When C12H16CdN2Se8 [C2/m] is calculated with r2SCAN+D3(BJ)-ATM, the hole mass (harmonic mean over directions) is 1.766 m_e. When Sc2Al2GaN5 [R-3m] is calculated with r2SCAN+rVV10, the hole mass (harmonic mean over directions) is 0.681 m_e. We ran mBJ on Hf2N2Se [P6_3/mmc, No. 194] (-1.6% biaxial strain in the (0001) plane) and found that its hole mass (harmonic mean over directions) is 0.578 m_e. When wolframite-type NiWO4 (+1.5% uniaxial strain along [010]) is calculated with DFT-r2SCAN (remark: doubtful), the hole mass (harmonic mean over directions) is 2.243 m_e. We ran MGGAC on C3H9ClSi [P21/m] (+3.6% shear strain between [001] and [010]) (remark: doubtful) and found that its hole mass (harmonic mean over directions) is 2.324 m_e. We ran mBJ on SrHOF [P6_3mc, No. 186] (+3% shear strain between [1-100] and [11-20]) (remark: doubtful) and found that its hole mass (harmonic mean over directions) is 9.070 m_e. When Ag2GeO3 [Cc] is calculated with DFT-r2SCAN (remark: doubtful), the hole mass (harmonic mean over directions) is 3.071 m_e. When SrAuO2 [C2/m, No. 12] (-1.5% uniaxial strain along [010]) is calculated with DFT-r2SCAN (remark: doubtful), the hole mass (harmonic mean over directions) is 1.427 m_e. When Hf2Te3SeCl4 [Cm, No. 8] is calculated with r2SCAN+D3(BJ), the hole mass (harmonic mean over directions) is 0.680 m_e. When ordered Mg0.125Cd0.75Zn0.125S [P-42m, No. 111] (at 2 GPa) is calculated with DFT-PBEsol, the hole mass (harmonic mean over directions) is 0.361 m_e. We ran rVV10 on SrPb2Br6 [R-3m] and found that its hole mass (harmonic mean over directions) is 1.968 m_e, its shear modulus (Hill average) is 7.74 GPa, its Young's modulus (Hill average) is 20.37 GPa, its elastic constant C11 is 33.87 GPa and its elastic constant C12 is 13.85 GPa. We ran r2SCAN+D3(BJ) on ordered Ga0.875Al0.125S [P3m1, No. 156] (+2% biaxial strain in the (0001) plane) and found that its hole mass (harmonic mean over directions) is 0.593 m_e, its energy relative to the unstrained cell is 7.751 meV/atom and its mean in-plane stress, positive in tension is 2.789 GPa.